{"compound": "RhCl(CO)2(ads) → Rh(CO)2(ads) + Cl(ads) on Rh(211) at a CH3 precoverage of 7.5 nm⁻²", "system": "1.07 nm² cell", "method": "harmonic transition-state theory on rev-vdW-DF2", "remark": "this method missed its lab check on clean surfaces' barriers; the layer rearranges into a higher form than its reference, and a lower one may exist; the barrier may be too high, as the path starts above the reactants' lowest state; the saddle has no imaginary mode on a rigid slab; may be too fast, as any rise to the separated fragments isn't counted", "log10 of the forward rate constant in s⁻¹ (200 °C)": 9.1, "log10 of the forward rate constant in s⁻¹ (300 °C)": 9.7, "log10 of the forward rate constant in s⁻¹ (400 °C)": 10.1}
{"compound": "the reaction Mo(C6H6)2* → Mo(C6H6)* + C6H6* on Mo(111)", "method": "harmonic transition-state theory on rev-vdW-DF2", "remark": "this method missed its lab check on barriers; the path may rise further; only an estimate, as no saddle converged", "log10 of the forward rate constant in s⁻¹ (200 °C)": -3.0, "log10 of the forward rate constant in s⁻¹ (300 °C)": -0.2, "log10 of the forward rate constant in s⁻¹ (400 °C)": 1.8, "log10 of the backward rate constant in s⁻¹ (300 °C, per site at unit coverages)": -37.2, "log10 of the reaction probability per collision from the gas (300 °C)": -4.0}
{"compound": "CH3OH* → CH3* + OH* on Ru(0001) precovered with 11.8 O atoms/nm²", "system": "1.02 nm² cell", "method": "harmonic transition-state theory on rev-vdW-DF2", "remark": "this method missed its lab check on clean surfaces' barriers; the barrier may be too high, as the path starts above the reactants' lowest state", "log10 of the forward rate constant in s⁻¹ (200 °C)": -9.3, "log10 of the forward rate constant in s⁻¹ (300 °C)": -5.3, "log10 of the forward rate constant in s⁻¹ (400 °C)": -2.5, "log10 of the backward rate constant in s⁻¹ (300 °C, per site at unit coverages)": -1.8, "log10 of the reaction probability per collision from the gas (300 °C, if the layer doesn't block it)": -16.0}
{"compound": "the reaction Hf(NH2)Cp2Cl* → HfCp2Cl* + NH2* on Hf/N-terminated HfN(100)", "method": "harmonic transition-state theory on RPBE//rev-vdW-DF2", "log10 of the forward rate constant in s⁻¹ (200 °C)": 3.8, "log10 of the forward rate constant in s⁻¹ (300 °C)": 5.4, "log10 of the forward rate constant in s⁻¹ (400 °C)": 6.5, "log10 of the backward rate constant in s⁻¹ (300 °C, per site at unit coverages)": 8.6}